LAK on r2SCAN geometries run on amorphous In-Ga-Zn oxide (In:Ga:Zn = 3:1:2), Ga atom (bonded to 4 O; 2.92 Å from the defect) at an O vacancy holding two H (charge 0; as two H on metals; the missing O was bonded to 2 In, 1 Ga and 1 Zn; nearest metals In at 2.0 Å, In at 2.2 Å, Ga at 2.3 Å, Zn at 2.8 Å and Ga at 3.3 Å) (remark: such values missed their lab check; a learned potential made the glass; includes a lasting rearrangement of the glass) finished: C_Q (e²qQ/h) of ⁷¹Ga = -19.0 MHz
r²SCAN run on C at an interstitial site near the interface between (0001)-oriented 4H-SiC and its Al2O3 overlayer, 1.1 Å into the amorphous Al2O3 from interface 1, the Si face, (0001), of 4H-SiC against Al2O3, bonded to 1 Al + 2 O at charge +2, bonded to 3 Al + 1 O at charge -2, Fermi level at the VBM of 4H-SiC, against graphite (remark: one site in one model; its depth differs with its charge; not checked against measurements) finished: defect formation energy in charge state -1 = 6.45 eV
RPBE//r2SCAN+rVV10 run on α-cristobalite SiO2(101) surface with 4.9 single silanol groups/nm², reaction O-SiH2(NEt2)* + H2O → O-SiH(NEt2)(OH)* + H2 (co-reactant's ligand exchange; following O-H* + SiH2(NEt2)2 → O-SiH2(NEt2)* + HNEt2; the grafted Si is bonded to one O of the surface), simulation cell of area 1.63 nm² (remark: r2SCAN+rVV10 missed its lab check on barriers; a higher saddle may lie on the way) finished: ΔE‡ relative to the adsorbed reactants = 1.66 eV, energy of the transition state with respect to the infinitely separated reactants = 1.34 eV, transition-state energy relative to the adsorbed products = 1.26 eV
DD-RSH-CAM run on luzonite Ga3AlAs4 (P-43m), P on As's site, an ordered alloy finished: stable dopant charge state q (the only one) = 0.00 e
harmonic transition-state theory on r2SCAN+rVV10//rev-vdW-DF2 run on surface reaction CH3O* → CH3* + O* over θ-CuAl2(101) (Al/Cu termination) (remark: the same calculation in rev-vdW-DF2 missed its lab check on barriers) finished: log10 of the forward rate constant in s⁻¹ at 200 °C = -0.7, log10 of the forward rate constant in s⁻¹ at 300 °C = 1.8, log10 of the forward rate constant in s⁻¹ at 400 °C = 3.6, base-10 logarithm of the per-site reverse rate constant in s⁻¹ at 300 °C and unit coverages = -11.6
CCSD(T) with measured sublimation enthalpies run on the reaction MoCp(CO)2(NO)(g) + 1/12 N2H4(g) → Mo(s) + 5/6 CpH(g) + 17/6 CO(g) + 7/12 N2(g) + 1/6 H2O(g) finished: Δ_rH(298 K) = -0.43 eV
ωB97M-V/SMD//B3LYP-D4 with no outer waters run on [Cu(NO3)(OH)(H2O)4](aq), octahedral, doublet, ligand bound by 1 O; ligand, in any protonation state: nitrate finished: intrinsic atomic orbital (IAO) charge of the Cu atom = 1.41 e, IAO fragment charge of the NO3 ligand = -0.83 e, average net charge per water ligand from IAO population analysis = 0.04 e, net charge of the coordinated OH group in the intrinsic atomic orbital basis = -0.76 e, highest IAO charge on any H atom = 0.432 e, atomic spin population of copper = 0.76
r2SCAN on r2SCAN+rVV10 geometries run on amorphous SiO2 with one OH group per six Si atoms (Si36O75H6 model), reaction Si-OH + CH3OH → Si-OCH3 + H2O of one molecule with one Si-OH bond, one 1.62 Å bond screened for low product energy, nearest neighbours 4 O for the attacked Si and 1 H plus 1 Si for the leaving O, whose bond angle is 115° (remark: not checked against measurements; the glass is a bond-switching model) finished: energy of the pre-reaction complex relative to the gas-phase molecule and the bare glass = -0.38 eV
rev-vdW-DF2 run on 6-layer MoS2 (stacking AbA, CaC, AbA, BcB, AbA, BcB), stacking listed bottom to top, anions in uppercase (remark: not checked against measurements) finished: interlayer distance between the facing atomic planes of layers 1 and 2 from the bottom = 3.017 angstrom, interlayer distance between the facing atomic planes of layers 2 and 3 from the bottom = 3.016 angstrom, interlayer distance between the facing atomic planes of layers 3 and 4 from the bottom = 3.014 angstrom, interlayer distance between the facing atomic planes of layers 4 and 5 from the bottom = 3.016 angstrom, interlayer distance between the facing atomic planes of layers 5 and 6 from the bottom = 3.017 angstrom
r2SCAN ΔSCF run on amorphous InZnO_x (In/Zn = 1/3), hydroxyl's O at interstitial H (charge -1; with two electrons trapped on metals) (remark: a learned potential made the glass; without the cell's charged background, about 0.2 eV higher per unit of positive charge; most sites may ionize in a larger cell; most sites include a lasting rearrangement of the glass; most sites are probably less stable than at charge +1) finished: O 1s BE shift vs. the defect-free film's O mean (average of 29 sites) = 1.03 eV, minimum ΔE_B(O 1s) over 29 sites, referenced to the mean for O in the defect-free film = 0.16 eV, O 1s core-level binding energy shift relative to the O average in the defect-free film (maximum over 29 sites) = 1.75 eV, average O 1s BE shift for the 3 sites with 2 In and 1 Zn nearest neighbors (vs. the O mean in the defect-free film) = 0.97 eV, average O 1s BE shift for the 14 sites with 1 In and 2 Zn nearest neighbors (vs. the O mean in the defect-free film) = 1.04 eV, mean O 1s core-level binding-energy shift over the 7 sites bonded to 3 Zn (relative to the O mean in the defect-free film) = 1.01 eV
HSE06-D3(BJ)//r2SCAN+rVV10 run on hydroxylated rutile SnO2(110) with 4.7 terminal OH and 4.7 bridging OH per nm², reaction O-SnBr3* + H2O → O-SnBr2(OH)* + HBr (co-reactant's ligand exchange; following O-H* + SnBr4 → O-SnBr3* + HBr; the grafted Sn is bonded to one O and one OH of the surface), surface supercell of 1.29 nm² (remark: r2SCAN+rVV10 missed its lab check on barriers; sensitive to the slab's thickness) finished: activation energy with respect to the adsorbed reactant = 1.05 eV, TS energy vs. separated reactants = 0.37 eV, barrier for the back reaction of the adsorbed products = 0.10 eV, max(E_j − E_i) over all states i and later states j of the reaction path, including the desorbed state = 1.28 eV
PBEsol ΔSCF on HSE06 geometries run on amorphous ZrO2 on amorphous SiO2, Si atom (bonded to 3 O at 1.54 to 1.56 Å; 2.2 Å from the defect's centre; 3.6 Å into the amorphous SiO2 from the interface) at an O vacancy (charge +2; 3.1 Å into the amorphous SiO2 from the interface) in a stack (remark: atoms' shifts narrowly missed their lab check; one small model of the interface; a final state kept from drawing electrons into an empty level; the frozen core made Si's shifts 12% too large in test molecules) finished: Si 2p BE shift vs. the same atom without the defect = 1.74 eV, initial-state contribution to the Si 2p core-level shift relative to the same atom without the defect = 1.86 eV, final-state component of the Si 2p CLS vs. the same atom in the defect-free cell = -0.12 eV
HSE run on bixbyite indium oxide, Rh incorporated on the In sublattice (RhIn), charge +1, spin 1/2, on the In site with 6 O at a mean 2.18 Å, about Ci symmetry, nucleus: In with 6 O at 2.13 to 2.24 Å, 3.34 Å from the atom with the most spin, mean of 2 alike finished: C_Q(¹¹⁵In) = 135 MHz, EFG asymmetry (V_xx − V_yy)/V_zz = 0.70, site spin magnetisation (Voronoi-cell integration) = -0.001 electrons
LC-ωPBE-D3(BJ)/SMD//B3LYP-D4 run on Ti-O bond breaking by H3PO4(aq) in TiO2 modeled as a TiF3-OTi(OH)3 cluster, with 3 extra explicit water molecules and 1 M etchant, route where the new group first attaches to the metal (remark: this method missed its lab check; includes the metal's uptake of water; the metal may hold too few waters; forms with a further bridge, which can be much lower, were left out) finished: free energy of the product complex with respect to the isolated reactants at 25 °C = -25.3 kJ/mol
transition-state theory on PBEsol run on lone In adatom at a square-microfaceted A step on Hf(0001) (remark: the same calculation in r2SCAN+rVV10 missed its lab check on barriers) finished: periphery-diffusion hopping rate per path along the foot of the step at 25 °C = 1.1e+06 s⁻¹, periphery-diffusion hopping rate per path along the foot of the step at 100 °C = 2.2e+07 s⁻¹, periphery-diffusion hopping rate per path along the foot of the step at 250 °C = 6.4e+08 s⁻¹, periphery-diffusion hopping rate per path along the foot of the step at 400 °C = 4.1e+09 s⁻¹
HSE06 ΔSCF on r2SCAN+rVV10 geometries run on hydroxylated (0001) surface of wurtzite ZnO with 5.6 bridging OH groups per nm², O atom (bonded to C, and to Zn of the surface; O-C 1.17 Å, O-surface Zn 2.27 Å) of intact adsorbed Mo(CO)6, adsorbed at an areal density of 0.92/nm² (remark: its lab check passed, but had no case like this; the slab has an unscreened polarization field; the slab's own field lowers the top's lines by roughly 0.2 eV against the substrate's; a bond of the surface opens) finished: O 1s BE (vs. E_vac of the adsorbate-free surface, one-point calibration to experiment) = 536.07 eV, O 1s binding energy shift relative to the substrate peak = 2.96 eV
RPBE//rev-vdW-DF2 run on atomic Br adsorbed on Si-terminated tetragonal MoSi2(112) precovered with 6.5 Br per nm², 1.24 nm² cell (remark: the same calculation in rev-vdW-DF2 missed its lab check on clean surfaces; the surface itself rearranges; the layer has a lower arrangement that the search missed) finished: adsorption energy E_ads (negative = bound) = -1.87 eV, change in adsorbate binding energy from the clean surface (positive = weakened, negative = strengthened) = 1.02 eV
r2SCAN with semicore states run on amorphous GaZnO_x (Ga/Zn = 1/1), O atom (bonded to 2 Ga and 1 Zn at 1.81 to 1.95 Å) (the lower in coupling of 2 such), pristine, quenched model 4 (remark: such values missed their lab check; a learned potential made the glass; the sign means little, as η is near 1) finished: electric quadrupole coupling constant C_Q of the O-17 nucleus = -4.48 MHz
PBE0-D3(BJ)/SMD//B3LYP-D4 run on wet acid-etch step hydrolysing the Hf-O bond of Hf(OSiH3)2(OH)-OSiH3, a cluster model of Hf silicate, with H3O⁺ in water, microsolvated by 3 additional H2O, c(etchant) = 1 mol/L, bond hydrolysis (remark: this method missed its lab check; the metal has fewer neighbors than in many solids, so may react far more easily than its film; the metal may hold too few waters; ωB97M-V's barriers on metals are below measured ones; forms with a further bridge, which can be much lower, were left out) finished: largest free energy barrier at 25 °C measured from the reactants or any preceding minimum = 64.6 kJ/mol, log10 of the per-bond transition state theory rate in s⁻¹ at 25 °C in 1 M etchant = 1.5
optB86b-vdW on r2SCAN geometries run on ZrB2 (P6/mmm), Cd migration by the vacancy mechanism, on Zr's site, paired with a vacancy of Zr, rich limits set by the pure elements or spontaneous vacancies, ignoring other compounds (remark: the same calculation in r2SCAN missed its lab check; may not be converged with the cell's size; diffusion in real samples may be far faster) finished: E_a for diffusion, equilibrium c_v, Zr-rich = 10.43 eV, E_a for diffusion, equilibrium c_v, B-rich = 7.27 eV
RPBE + harmonic transition-state theory on rescaled rev-vdW-DF2 geometries and vibrations run on bulkward diffusion of B at δ-Ni2Si(100) (Ni termination), b < a < c, B coverage 1.9 nm⁻², from the lowest-energy adsorption site to the lowest-energy site at depth ≤ 2.15 Å (remark: not checked against measurements) finished: log₁₀[k(200 °C)/s⁻¹] = 5.7, log₁₀[k(300 °C)/s⁻¹] = 6.9, log₁₀[k(400 °C)/s⁻¹] = 7.7
HSE06+D3(BJ) run on H at an interstitial site near the interface of h-BN on monolayer MoS2, 3.6 Å into the h-BN from interface 2, bonded to 1 N at charge +1, bonded to 2 B at charge -1, Fermi level at the VBM of monolayer MoS2, against H2 molecules (remark: one site in one model; includes a wider rearrangement of the stack; not converged with the cell's size; not checked against measurements) finished: defect formation energy in charge state -1 = 4.46 eV
r²SCAN run on V_Ga near the interface of pseudomorphic Al0.5Ga0.5N on GaN(0001), distance 4.1 Å into the Al0.5Ga0.5N from interface 1, Ga-face GaN(0001) against Al0.5Ga0.5N, site coordinated by 4 N (remark: one site in one model; shallow levels aren't counted) finished: thermodynamically stable charge state for E_F at the GaN valence band maximum = 0.00 e, stable charge state at the CBM of GaN = -3 e
r2SCAN+rVV10 run on MgF2(110) slab, ligand transfer F* + SiCl(CH3)3 → Cl* + SiF(CH3)3, which hands Cl to a top Mg atom (originally bonded to 5 F), cell area 1.58 nm² (remark: the ligand ends on another atom) finished: ΔE_ZPE for the reaction, from isolated reactants to isolated products = 0.01 eV